Computed values

Task: estimate the DFT (r2SCAN) result for AuGa2 in No. 123.
Answer: density of states within about 0.2 eV of the Fermi level 0.322 states/eV per atom

Q: What does DFT (LDA) give for WNb in No. 65 (same cell size and shape as WMo)?
A: The density of states within about 0.2 eV of the Fermi level is 0.554 states/eV per atom and the mean Fermi velocity is 8.369 10⁵ m/s.